Compound  Space group  Case  Method  Remark  Result
1T-HfSe2  P-3m1  +3% biaxial strain in the (0001) plane, other dimensions held  LDA  -  strain energy 19.57 meV per atom; average in-plane stress (σ_xx + σ_yy)/2 (tensile > 0) 4.221 GPa
MgSn₃O₄  Cm, monoclinic  ε = +2.4% along [001], all other strain components zero  SevenNet-l3i5+D3(BJ) (machine-learned potential)  doubtful: it relaxed to a cell whose proportions differ from the given one's by over 8%  strain energy 8.022 meV per atom; σ (uniaxial, tension positive) 1.091 GPa
HfTiN  Cmmm, orthorhombic  uniaxial [001] strain of +3.6%  PET-OMat-S (machine-learned potential)  -  strain energy 18.18 meV per atom; σ (uniaxial, tension positive) 11.30 GPa
KLaSn₂O₆  P4/mmm, tetragonal  ε = +3% along [001], all other strain components zero  PBEsol  -  strain energy 9.759 meV per atom; σ (uniaxial, tension positive) 7.766 GPa
CaF2-type PtGa₂  -  under biaxial strain of +0.8% in the (001) plane  SevenNet-0 (machine-learned potential)  -  strain energy -0.363 meV per atom; average in-plane stress (σ_xx + σ_yy)/2 (tensile > 0) -0.343 GPa
CoPtNi  P3m1, trigonal  uniaxial [11-20] strain of +0.75%  EAM (force field)  -  strain energy 0.330 meV per atom; σ (uniaxial, tension positive) 1.145 GPa
PbSnS₂  Cm, monoclinic  under biaxial strain of -3% in the (010) plane  PBEsol  -  strain energy 16.59 meV per atom; average in-plane stress (σ_xx + σ_yy)/2 (tensile > 0) -3.573 GPa
In₂PAs  R3m, rhombohedral  under biaxial strain of +1.5% in the (0001) plane  GFN1-xTB (tight binding)  -  strain energy 3.723 meV per atom; average in-plane stress (σ_xx + σ_yy)/2 (tensile > 0) 1.448 GPa
HgPSe₃  C2/m, monoclinic  under biaxial strain of +2% in the (001) plane  PET-MAD-S 1.6+D3(BJ) (machine-learned potential)  -  strain energy 5.019 meV per atom; average in-plane stress (σ_xx + σ_yy)/2 (tensile > 0) 1.548 GPa
Sr₂TiNbO₆  P4/mmm, tetragonal  under biaxial strain of +0.5% in the (001) plane  PET-MAD-S 1.6 (machine-learned potential)  -  strain energy 0.745 meV per atom; average in-plane stress (σ_xx + σ_yy)/2 (tensile > 0) 1.875 GPa
SO₆I₂  C2/c, monoclinic  shear strain of +2.25% between the [010] and [100] directions  PET-OMat-S+D3(BJ) (machine-learned potential)  -  strain energy 1.024 meV per atom; σ_shear 0.877 GPa
ZrTiSi₂  P2₁/m, monoclinic  under biaxial strain of -4.5% in the (100) plane  PET-OMat-S (machine-learned potential)  -  strain energy 68.02 meV per atom; average in-plane stress (σ_xx + σ_yy)/2 (tensile > 0) -15.71 GPa
marcasite-type ruthenium diantimonide  Pnnm, orthorhombic  under biaxial strain of -1.5% in the (100) plane  PBEsol  -  strain energy 7.264 meV per atom; average in-plane stress (σ_xx + σ_yy)/2 (tensile > 0) -3.733 GPa
RbLiF₂  C2/c, monoclinic  uniaxial [100] strain of +2%  PET-MAD-S 1.6 (machine-learned potential)  -  strain energy 1.099 meV per atom; σ (uniaxial, tension positive) 1.117 GPa
CuH  P63mc  -1% biaxial strain in the (10-10) plane  PBE  -  strain energy 0.831 meV per atom; average in-plane stress (σ_xx + σ_yy)/2 (tensile > 0) -1.700 GPa
TiNiAl  Amm2, orthorhombic  uniaxial [010] strain of +3%  PET-OMat-S (machine-learned potential)  -  strain energy 7.584 meV per atom; σ (uniaxial, tension positive) 5.612 GPa
TlInAsBr  Fmmm, orthorhombic  under biaxial strain of +1% in the (100) plane  rVV10  doubtful: it includes the strain energy of another functional's geometry  strain energy -4.239 meV per atom
NbTi₃O₈  P2/m, monoclinic  under biaxial strain of +2% in the (010) plane  MACE-MPA-0 (machine-learned potential)  -  strain energy 7.784 meV per atom; average in-plane stress (σ_xx + σ_yy)/2 (tensile > 0) 5.456 GPa
2H-aluminum nitride  -  under biaxial strain of +0.8% in the (11-20) plane  PBE+D3  -  strain energy 1.693 meV per atom; average in-plane stress (σ_xx + σ_yy)/2 (tensile > 0) 3.173 GPa
MgSeO₄ (magnesium selenate)  Cmcm, orthorhombic  under biaxial strain of -1.5% in the (001) plane  PBE  -  strain energy 3.234 meV per atom; average in-plane stress (σ_xx + σ_yy)/2 (tensile > 0) -2.524 GPa
SnSi₄C₅  I-4m2, tetragonal  shear strain of +1.12% between the [110] and [001] directions  PBE  -  strain energy 0.858 meV per atom; σ_shear 2.128 GPa
MgZn₃O₄  Cm, monoclinic  shear strain of +1.8% between the [010] and [100] directions  rigid-ion Morse (force field)  -  strain energy 0.476 meV per atom; σ_shear 0.720 GPa
Hf2Ti3N5  C2/m  +1% biaxial strain in the (001) plane  PET-MAD-S 1.6 (machine-learned potential)  -  strain energy 3.107 meV per atom; average in-plane stress (σ_xx + σ_yy)/2 (tensile > 0) 4.721 GPa
wurtzite CdSe  P63mc  +1.6% biaxial strain in the (11-20) plane, other dimensions held  PBE+D3(BJ)  -  strain energy 5.004 meV per atom; average in-plane stress (σ_xx + σ_yy)/2 (tensile > 0) 1.674 GPa